Computed values

r2SCAN gives amorphous Si81N19 at 2.563 g/cm³ (remark: a learned potential made the glass) a static dielectric constant of 16.0.

r2SCAN with HSE06's shift predicts that amorphous As38Ge26Se36 (remark: a learned potential made the glass; this method failed a lab check: Tauc gap, between like materials) has a calculated Tauc gap of 1.14 eV.

r2SCAN with HSE06's shift gives amorphous ZnSnSiO<sub>x</sub> (Zn:Sn:Si = 64:19:17) (remark: a learned potential made the glass) a refractive index at 633 nm of 1.924.

r2SCAN predicts that amorphous HfZrLuTiO<sub>x</sub> (Hf:Zr:Lu:Ti = 51:29:12:8) (remark: a learned potential made the glass) has a static dielectric constant of 19.8.

r2SCAN predicts that amorphous W56N39Zr5 (remark: a learned potential made the glass) has a density of 14.21 g/cm³ and a formation energy of -0.143 eV/atom.

r2SCAN with HSE06's shift gives amorphous TaHfAlO<sub>x</sub> (Ta:Hf:Al = 60:31:9) (remark: a learned potential made the glass) a calculated Tauc gap of 4.80 eV and a refractive index at 633 nm of 2.070.

r2SCAN+rVV10 gives amorphous ZnAlBO<sub>x</sub> (Zn:Al:B = 38:32:30) (remark: a learned potential made the glass) a density of 3.603 g/cm³, a Young's modulus of 86.0 GPa, a mean coordination of the cations of 3.99, a mean bond length of 1.772 Å and a formation energy of -2.45 eV/atom.

r2SCAN+D3 predicts that amorphous Ge–Si–Te (5 at.% Ge, 16 at.% Si and 79 at.% Te) (remark: a learned potential made the glass) has a formation energy of 0.0507 eV/atom.

r2SCAN with HSE06's shift gives amorphous Si47Te53 (remark: a learned potential made the glass; this method failed a lab check: Tauc gap, between like materials) a calculated Tauc gap of 1.19 eV.

r2SCAN+rVV10 gives amorphous GaMgInO<sub>x</sub> (Ga:Mg:In = 50:30:20) (remark: a learned potential made the glass) a density of 5.096 g/cm³, a Young's modulus of 115 GPa, a mean coordination of the cations of 4.83, a mean bond length of 1.997 Å and a formation energy of -2.19 eV/atom.

r2SCAN+rVV10 gives amorphous Zn-In-Sn-O (cation ratio Zn:In:Sn = 40:34:26) (remark: a learned potential made the glass) a density of 6.441 g/cm³, a Young's modulus of 115 GPa, a mean coordination of the cations of 5.26, a mean bond length of 2.084 Å and a formation energy of -1.71 eV/atom.

r2SCAN with HSE06's shift predicts that amorphous Ag–Sb–Te–Se (5 at.% Ag, 19 at.% Sb, 46 at.% Te and 30 at.% Se) (remark: a learned potential made the glass) has a refractive index at 1550 nm of 4.516.

r2SCAN with HSE06's shift predicts that amorphous Sb27Ge12S49Se12 (remark: a learned potential made the glass) has a refractive index at 1550 nm of 2.594.

r2SCAN predicts that amorphous aluminum lanthanum scandium oxide (Al<sub>0.62</sub>La<sub>0.31</sub>Sc<sub>0.07</sub>O<sub>1.5</sub>) (remark: a learned potential made the glass) has a static dielectric constant of 14.1.

r2SCAN gives amorphous Fe–Co–P (61 at.% Fe, 18 at.% Co and 21 at.% P) (remark: a learned potential made the glass) a density of 7.312 g/cm³, a mean coordination of 12.2, a mean bond length of 2.545 Å and a formation energy of -0.127 eV/atom.

r2SCAN with HSE06's shift predicts that amorphous Si82Y18 oxynitride with 39% N (remark: a learned potential made the glass) has a calculated Tauc gap of 4.99 eV and a refractive index at 633 nm of 1.799.